Computed values

Formula; Case; Method; Remark; A_iso(¹¹⁵In) [MHz]; Principal hyperfine parameter A_ii of ¹¹⁵In (smallest in magnitude) [MHz]; A_mid(¹¹⁵In) (hyperfine principal value of intermediate magnitude) [MHz]; ¹¹⁵In hyperfine coupling tensor principal component (largest in magnitude) [MHz]
amorphous InGaZnO4; "In atom (neighbours O at 2.12, 2.26 and 2.49 Å; H at 1.88 Å; nearest metal Ga at 2.87 Å; 1.88 Å from the defect) with the most spin in its sphere at an O vacancy with one H 2.7 Å away (charge 0; as H on metal; the missing O was bonded to 1 In, 1 Ga and 1 Zn; the metals nearest to the vacant site are In at 2.0 Å, Zn at 2.1 Å, Zn at 2.3 Å, Zn at 3.1 Å and In at 3.2 Å)"; r²SCAN; "not checked against measurements; a learned potential made the glass; the structure isn't a minimum in HSE06; it may ionize in a larger cell; this method's Ga and In couplings were 30 to 70% too small in two measured radicals; the isotropic part lacks core polarization; this form is never the stable one in HSE06"; 4629; 4565; 4572; 4750
amorphous In-Ga-Zn-O (In:Ga:Zn = 1:3:2); "In atom (neighbours O at 2.04, 2.15, 2.18, 2.20, 2.24 and 2.36 Å; nearest metal Ga at 2.92 Å; 3.67 Å from the defect) at an O vacancy (charge +1; the missing O was bonded to 3 Ga; nearest metals Ga at 2.1 Å, Ga at 2.5 Å, Ga at 2.6 Å, Zn at 2.7 Å and Ga at 3.5 Å)"; r²SCAN; "not checked against measurements; a learned potential made the glass; this method's Ga and In couplings were 30 to 70% too small in two measured radicals; the isotropic part lacks core polarization; this form is never the stable one in HSE06"; 63.3; 60.9; 61.4; 67.6
amorphous In-Ga-Zn-O (In:Ga:Zn = 4:1:1); "In atom (neighbours O at 2.04, 2.06, 2.11, 2.22 and 2.23 Å; nearest metal Ga at 3.09 Å; 3.73 Å from the defect) at an O vacancy with one H 2.9 Å away (charge 0; as H on metal; the missing O was bonded to 3 In and 1 Zn; the metals nearest to the vacant site are In at 2.1 Å, In at 2.2 Å, Zn at 2.3 Å, In at 2.3 Å and In at 3.6 Å)"; LAK on r2SCAN geometries; "not checked against measurements; a learned potential made the glass; it may ionize in a larger cell; the isotropic part lacks core polarization; this form is never the stable one in HSE06"; 212; 206; 207; 223
amorphous indium gallium oxide with an atomic In:Ga ratio of 1:5; "In atom (neighbours O at 2.10, 2.15, 2.18, 2.18, 2.21 and 2.42 Å; nearest metal Ga at 2.98 Å; 3.75 Å from the defect) at an O vacancy holding one H (charge 0; as H on metal; the missing O was bonded to 3 Ga; nearest metals Ga at 2.1 Å, Ga at 2.3 Å, Ga at 2.5 Å, Ga at 3.2 Å and In at 3.4 Å)"; LAK on r2SCAN geometries; "not checked against measurements; a learned potential made the glass; the isotropic part lacks core polarization; this form is never the stable one in HSE06"; 57.3; 56.5; 56.9; 58.4